Calculated properties

formula	symmetry	case	method	remark	result
α-Ga2O3	-	Ti_Ga center, defect charge +1, conc. 1E20 cm-3, w/o free-carrier scattering, directional avg.	PBEsol (partly with r2SCAN force constants) + T-matrix and Boltzmann transport	the same calculation in r2SCAN missed its lab check on dopants that give free carriers; the defect's scattering is probably a little low	LTC at 300 K with the defect modelled solely by changes in interatomic force constants 14.8 W m⁻¹ K⁻¹
HF on Al-terminated theta-phase CuAl2(001) with a preadsorbed fluorine density of 10.9 × 10¹⁴ atoms/cm²	-	supercell area of 1.46 nm²	RPBE//rev-vdW-DF2	the same calculation in rev-vdW-DF2 missed its lab check on clean surfaces; the surface itself rearranges; the layer rearranges into a lower form than its reference; the layer has a lower arrangement that the search missed; the search may have missed a lower arrangement of the layer; may include a further rebuilding of the surface	energy of adsorption (negative = exothermic) -0.48 eV
ordered InAs0.25P0.75	P-43m	Zn_i center, ordered alloy	r2SCAN+rVV10 with HSE06 band edges	a lower state may be missing	trap level Et − Ev (2+/+) 1.05 eV; trap depth Ec − Et (2+/+) 0.09 eV
am-SiO2 with a surface OH concentration of 4.1 per nm²	-	F atom (in F3W; bonded to W; accepting an H bond from O; one of 3 alike) of the adsorbed product of the step O-H* + (O)2WF4* → (O)3WF3* + HF (earlier: WF6 binds at O-H and loses F as HF, then the grafted group loses F as HF to another O-H), adsorbed at a surface density of 0.69 × 10¹⁴ per cm²	r2SCAN ΔSCF on r2SCAN+rVV10 geometries	its lab check passed, but had no case like this; one small patch, and a learned potential made the glass; the surface is metastable, as it has a lower form; the product may have lower forms	F 1s core-level binding energy (CLBE, from the surface's pre-adsorption vacuum level, aligned to one measured peak) 691.60 eV
bare (110)-oriented tungsten surface	-	ordered monolayer of the phosphonic acid C10H6F17O3P (R-PO(OH)2 → RPO3H* + ½ H2, R = 1H,1H,2H,2H-perfluorodecyl)	BEEF-vdW on rev-vdW-DF2 geometries	this kind of calculation missed its lab check	surface coverage that minimizes the energy per molecule (out of 2.36, 2.83 and 3.54) 3.54 molecules/nm²
an isolated pair of neutral Y and Lu atoms	-	lowest electronic state found, relative to the separate atoms	scalar-relativistic MP2	not checked against measurements; less sure, as one determinant describes the pair poorly	interaction energy ΔE_int at 0.5 Å 3230.6 eV; interaction energy ΔE_int at 2.6 Å -0.322 eV
perovskite-phase BaSnO3	-	(001) film at +2% biaxial strain, space group Fmmm, pseudocubic axes a ≤ b	DFT (PBEsol)	the same calculation in r2SCAN+rVV10 missed its lab check; its symmetry isn't settled; the gap is narrow, which makes responses unsure; r2SCAN+rVV10 missed a lab check of how strain shifts anatase's soft mode	relative contribution of the soft mode to the lattice dielectric constant along a 0.35; soft-mode fraction of the ionic dielectric tensor component ε_ion,bb 0.39; Δε_soft/ε_ion along c 0.43
reduction [SbF(OH)5]⁻ + 2 H⁺ + 2 e⁻ → [SbF(OH)3]⁻ + 2 H2O in aqueous solution	-	-	LC-ωPBE-D3(BJ)/SMD//B3LYP-D4 with no outer waters	the same calculation in ωB97M-V/SMD missed its lab check; the method's mean absolute error on like measurements is 0.44 V	standard reduction potential vs. SHE 0.39 V
reaction SnH(OH)2(g) + e⁻ → SnH(OH)(g) + OH⁻(g)	-	-	ωB97M-V//ωB97X-D3(BJ)	not checked against measurements	Eth (thermochemical, 0 K) 0.65 eV
alpha-GeSe	Pnma	Ni_i center	r2SCAN+rVV10 with HSE06 band edges	a lower state may be missing; a further charge may be stable; a charge may not be stable	highest stable defect charge state 2 e
amorphous ZrO2 between TiN(001) electrodes with 5.2 more O per nm²	-	O atom (bonded to 2 Ti at 1.90 to 2.03 Å and 1 Zr at 2.11 Å; 1.8 Å into the amorphous ZrO2 from the electrode's outer plane) in a stack	r2SCAN ΔSCF	atoms' shifts narrowly missed their lab check; one small model of the interface; the oxide's binding energies are probably too high	O 1s binding energy relative to the Fermi level, calibrated to one measured line 529.53 eV
self-trapped holes (a peroxide at charge +2) in amorphous In-Ga oxide (In:Ga = 1:1)	-	on atoms within a few Å of an O site at the top of the valence band, originally bonded to Ga at 1.91 Å, In at 2.04 Å, In at 2.13 Å, Fermi level at the conduction band minimum, against the perfect film	DD-PBE0	a learned potential made the glass; not checked against measurements, and a related check on crystals missed; one site in one model	defect formation energy E^f[X^q] for q = +2 4.71 eV
amorphous InGaZnO4	-	O atom (bonded to 2 Ga and 1 Zn; 3.57 Å from the defect) at an O vacancy holding two H (charge +2; as one H on metal and a hydroxyl; the missing O was bonded to 1 Ga and 3 Zn; nearest metals Zn at 1.8 Å, Zn at 1.9 Å, Zn at 2.7 Å, Ga at 3.1 Å and In at 3.4 Å)	HSE06 on r2SCAN geometries	such values missed their lab check; a learned potential made the glass	¹⁷O quadrupole coupling constant (C_Q) 3.91 MHz
4H-SiC(000-1) with single-bilayer steps and hydrogen passivation everywhere but the reaction site	-	reaction C2H2(g) → C2H2* (addition to dangling bonds; one C atom bonds to the bare site) at a bare Si atom at a step's edge, H on an adjacent Si, 2.62 nm² surface cell	ωB97M-V//r2SCAN+rVV10	r2SCAN+rVV10 missed its lab check on barriers; a lower path may exist	ΔE‡ (from the adsorbed state) 0.17 eV; ETS relative to separated reactants -0.08 eV; activation energy for the back reaction 1.16 eV; overall energy barrier (largest rise from any state to a later one) 0.17 eV
Au	Fm-3m	freestanding 0.24-nm-thick (111)-oriented thin film, 1 monolayer, 300 K, transport along [1-21]	PBEsol on rescaled r2SCAN geometries	not checked against measurements	ballistic Landauer conductance per width 2.88 G₀/nm; Sharvin conductance per unit area 0.948 ×10¹⁵ S/m²; Sharvin conductance per unit area relative to the bulk value 1.07; fraction of bulk conductivity at the same constant scattering time 1.32
amorphous oxide with a metal composition of In:Ga:Zn = 3:1:2	-	Ga atom (neighbours O at 1.83, 1.86 and 1.93 Å; H at 1.58 Å; nearest metal Zn at 2.98 Å; 1.58 Å from the defect) at interstitial H (charge -1; as H on metal; nearest metals Ga at 1.6 Å, In at 2.2 Å, Zn at 3.2 Å, Zn at 3.3 Å and Zn at 3.3 Å)	HSE06 on r2SCAN geometries	such values missed their lab check; a learned potential made the glass; usually not the lowest form at this charge	⁷¹Ga quadrupolar coupling constant C_Q -21.5 MHz; asymmetry parameter η of the electric field gradient tensor 0.81
amorphous oxide with a metal composition of In:Ga:Zn = 2:3:1	-	O atom (neighbours Ga at 1.82 Å (which has 4 O), In at 2.10 Å (6 O), In at 2.17 Å (3 O); 2.78 Å from the defect) at an O vacancy holding one H (charge 0; as H on metal; the missing O was bonded to 2 Ga and 1 Zn; nearest metals Zn at 2.1 Å, In at 2.1 Å, In at 2.5 Å, Ga at 3.2 Å and Ga at 3.6 Å)	r2SCAN meta-GGA	not checked against measurements; a learned potential made the glass; this form is never the stable one in HSE06	¹⁷O isotropic hyperfine coupling constant -65.8 MHz; ¹⁷O hyperfine tensor eigenvalue closest to zero -55.8 MHz; principal ¹⁷O HFCC (middle in magnitude) -55.9 MHz; ¹⁷O hyperfine coupling Azz (largest-magnitude principal value) -85.5 MHz
amorphous In-Ga-Zn oxide (In:Ga:Zn = 4:2:3)	-	O atom (bonded to 1 In and 2 Zn; 3.58 Å from the defect) at an O vacancy (charge 0; the missing O was bonded to 3 In and 1 Zn; nearest metals In at 1.9 Å, In at 2.2 Å, Zn at 2.3 Å, In at 2.3 Å and Zn at 3.2 Å)	LAK on r2SCAN geometries	such values missed their lab check; a learned potential made the glass; it may ionize in a larger cell	¹⁷O quadrupole coupling constant (C_Q) 3.77 MHz
CH3C(O)2CHC(CH2)O* + O* → CH3C(O)2CHC(CH)O* + OH* on Mo(110)	-	-	harmonic transition-state theory on r2SCAN+rVV10//rev-vdW-DF2	the same calculation in rev-vdW-DF2 missed its lab check on barriers	200 °C forward rate constant per site at unit coverages, log10(k/s⁻¹) -2.8; 300 °C forward rate constant per site at unit coverages, log10(k/s⁻¹) 0.0; 400 °C forward rate constant per site at unit coverages, log10(k/s⁻¹) 1.9; log10(k_rev/s⁻¹) at 300 °C, per site at unit coverages 7.8
vapor-phase abstraction reaction of ZnCl2 with hydrogen atoms producing ZnCl and HCl	-	-	ωB97M-V//ωB97X-D3(BJ)	-	heat of reaction ΔH at 298 K -3.2 kJ/mol; reaction free energy ΔG at 100 °C and 1 bar -19.2 kJ/mol; reaction free energy ΔG at 200 °C and 1 bar -23.4 kJ/mol; reaction free energy ΔG at 300 °C and 1 bar -27.4 kJ/mol; reaction free energy ΔG at 400 °C and 1 bar -31.2 kJ/mol
Sc(CH3)I2 on Al/Sc-terminated Al3Sc(111)	-	-	rev-vdW-DF2	this method missed its lab check	formation energy (reference phases: Sc(s), CH4(g), HI(g), H2(g)) -4.95 eV
amorphous oxide with a metal composition of In:Ga:Zn = 5:1:6	-	O atom (bonded to 1 In and 3 Zn; 3.85 Å from the defect) at interstitial H (charge +1; as a hydroxyl; nearest metals Zn at 2.4 Å, Zn at 2.5 Å, In at 2.5 Å, Zn at 2.5 Å and Ga at 2.6 Å)	LAK on r2SCAN geometries	such values missed their lab check; a learned potential made the glass	¹⁷O quadrupole coupling constant (C_Q) -1.85 MHz
AlNi	Pm-3m	(111) surface plane, 16.5 Å thick slab, stepped cleavage, 4.05 × 7.01 Å surface cell, Al atom 0.46 Å below the topmost atom	r2SCAN meta-GGA	-	partial charge from Bader analysis 1.51 e; minimum Al-Ni distance 2.404 angstrom
polar o-phase of ZrO2 (Pca2_1) with Sn substituting 6.25% of the cations and 3.12% of the O sites left vacant without charge compensation	-	0 GPa, Zr30Sn2O62 quasirandom supercell, single configuration	r2SCAN meta-GGA	not checked against measurements	Hill-averaged bulk modulus 180 GPa; Hill shear modulus, GH 94 GPa